At the r2SCAN level, Mg10In2O13 [P-1] (nonmagnetic calculation) shows a density of 4.44 g cm⁻³ and a cohesive energy per atom of 5.05 eV per atom.